Calculated properties

According to PBEsol ΔSCF on HSE06 geometries, a Hf atom (bonded to 6 O at 2.08 to 2.34 Å; 2.1 Å from the defect's centre; 1.1 Å into the orthorhombic Hf0.5Zr0.5O2 from the interface) at an O vacancy (charge -1; spin moment 1 μB; at the interface) in a stack of orthorhombic Hf0.5Zr0.5O2(100) on amorphous Al2O3 (remark: atoms' shifts narrowly missed their lab check; one small model of the interface; the alloy is an ordered stand-in; the frozen core made Hf's shifts 21% too large in test molecules) has an initial-state (ground-state) contribution to the Hf 4f CLS vs. the mean line in pristine orthorhombic Hf$_{0.5}$Zr$_{0.5}$O$_{2}$ of -0.35 eV.